Computed values

crystal	case	functional	remark	result
non-crystalline Ga2O3	72 Ga atoms, sample 4, generated by quenching, no defect introduced	LAK on r2SCAN geometries	such values missed their lab check; a learned potential made the glass	all-site mean magnitude of C_Q (eQV_zz/h) for ⁷¹Ga 16.1 MHz; average magnitude of C_Q(⁷¹Ga) for the 34 Ga atoms bonded to 4 O 16.1 MHz; average magnitude of C_Q(⁷¹Ga) for the 33 Ga atoms bonded to 5 O 16.3 MHz; average magnitude of C_Q(⁷¹Ga) for the 5 Ga atoms bonded to 6 O 15.5 MHz
glassy Si4O5N2	reaction Si-O + NH3 → Si-NH2 + H-O of one molecule with one Si-O bond, after reaction at a typical Si–O bond with length 1.61 Å and Si–O–Si angle 149°, attacked Si initially having 3 O and 1 N neighbors, leaving O having 2 Si	r2SCAN+rVV10	a learned potential made the glass; other bonds change too	interatomic distance from the attacked Si center to the leaving-group O 2.91 angstrom; Si–N distance (attacked atom to the molecule's N) 1.77 angstrom; separation between the incoming molecule's N and the transferred H 3.23 angstrom; O···H distance (leaving atom to transferred atom) 0.96 angstrom